Calculated properties

We ran DFT-r2SCAN on a Si vacancy with added 3 H near the interface of SiO2 on Si(001) (model 3) (Si side of interface 1, d = 3.4 Å) (remark: one site in one model; one charge is only metastable; the same calculation in HSE06 missed its lab check) and found that its defect level (+1/0) above E_V of silicon is -0.17 eV. We ran scalar-relativistic LDA on an isolated He⁰–Ir⁰ atom pair (lowest state identified, atoms colliding head-on, vs. initial relative kinetic energy) (remark: not checked against measurements; lacks spin-orbit coupling, which matters here) and found that its closest-approach distance at 1 eV is 1.371 Å, its closest-approach distance at 3 eV is 1.242 Å, its closest-approach distance at 10 eV is 1.065 Å, its closest-approach distance at 30 eV is 0.877 Å and its closest-approach distance at 100 eV is 0.658 Å.